Within r²SCAN, cleavage on the (01-12) plane of SiO2 (space group P3121) (α-quartz structure, cut between atomic planes 0.23 Å apart, with O outermost on one side and Si on the other) (remark: the indices depend on the axes' setting, which may be turned 180° about c from the usual one; on a k-mesh that may miss the band edges) is found to have a calculated energy gap Eg with the separation across the cleavage plane rigidly increased by 0.15 Å of 6.46 eV, a calculated energy gap Eg with the separation across the cleavage plane rigidly increased by 0.3 Å of 6.04 eV, a calculated energy gap Eg with the separation across the cleavage plane rigidly increased by 0.45 Å of 5.34 eV, a calculated energy gap Eg with the separation across the cleavage plane rigidly increased by 0.6 Å of 4.44 eV, a calculated energy gap Eg with the separation across the cleavage plane rigidly increased by 0.8 Å of 3.15 eV and a calculated energy gap Eg with the separation across the cleavage plane rigidly increased by 1.05 Å of 1.63 eV.

The etch step *Hf + *OH + HF(g) + NH3(g) → *Hf-F + H2O(g) + NH3(g) (HF turning OH into H2O, with NH3 as the proton's relay) on a-HfO₂ surface, OH coverage 6.7 nm⁻² (1.19 nm² supercell) was studied in r2SCAN+rVV10 (remark: one patch of a glass that a learned potential made; the saddle covers only a later part of the step), where its qTS(O) of the reacting atom (Bader) equals -1.25 e, its qTS(F) of the reacting atom (Bader) equals -0.77 e and its qTS(N) of the reacting atom (Bader) equals -1.15 e.